First-principles data

With LAK on r2SCAN geometries, we obtain for an O atom (bonded to 1 Ga and 2 Zn; to 1 In, 1 Ga and 2 Zn without the defect; 3.03 Å from the defect) at interstitial H (charge -1; as H on metal; nearest metals Zn at 1.7 Å, Zn at 1.7 Å, Ga at 2.2 Å, In at 2.8 Å and In at 3.0 Å) in InGaZnO4 in the amorphous state (remark: such values missed their lab check; a learned potential made the glass; usually not the lowest form at this charge; the sign means little, as η is near 1) a C_Q(¹⁷O) of 3.04 MHz.